First-principles data

HSE06 on r²SCAN geometries predicts that a Ga atom (bonded to 4 O; 3.25 Å from the defect) at an O vacancy (charge +2; the missing O was bonded to 2 Ga and 1 Zn; nearest metals Zn at 2.2 Å, Ga at 2.7 Å, Ga at 3.3 Å, Ga at 3.5 Å and Zn at 3.5 Å) in a-GaZnO (Ga:Zn = 2:1) (remark: such values missed their lab check; a learned potential made the glass) has a nuclear quadrupole coupling constant C_Q of ⁷¹Ga of 18.8 MHz. LAK on r²SCAN geometries predicts that a Ga atom (with a share of the trapped electrons; neighbours O at 1.88 and 1.92 Å; H at 1.84 Å; nearest metal In at 2.62 Å; 1.84 Å from the defect) at an O vacancy holding one H (charge -1; as H on metal; the missing O was bonded to 3 Ga; nearest metals Ga at 1.9 Å, Ga at 2.1 Å, Ga at 2.2 Å, Ga at 3.2 Å and Ga at 3.3 Å) in a-InGaO (In:Ga = 1:5) (remark: such values missed their lab check; a learned potential made the glass; metals trap two of the electrons, and in HSE06 such forms are almost never as stable as charge +1; the sign means little, as η is near 1) has a nuclear quadrupole coupling constant C_Q of ⁷¹Ga of -24.9 MHz and a quadrupole asymmetry parameter η of 0.98. LAK on r²SCAN geometries gives a Ga atom (bonded to 4 O at 1.85 to 1.93 Å) in amorphous oxide with a metal composition of In:Ga:Zn = 1:4:1 (sample 8, generated by quenching, no defect introduced) (remark: such values missed their lab check; a learned potential made the glass) a nuclear quadrupole coupling constant C_Q of ⁷¹Ga of 14.0 MHz. LAK on r²SCAN geometries predicts that a Ga atom (bonded to 4 O; 3.02 Å from the defect) at interstitial H (charge +1; as a hydroxyl; nearest metals Ga at 2.4 Å, Ga at 2.4 Å, Ga at 2.8 Å, Ga at 3.0 Å and Ga at 3.1 Å) in amorphous Ga-Zn oxide (Ga:Zn = 5:1) (remark: such values missed their lab check; a learned potential made the glass; the sign means little, as η is near 1) has a nuclear quadrupole coupling constant C_Q of ⁷¹Ga of 18.1 MHz.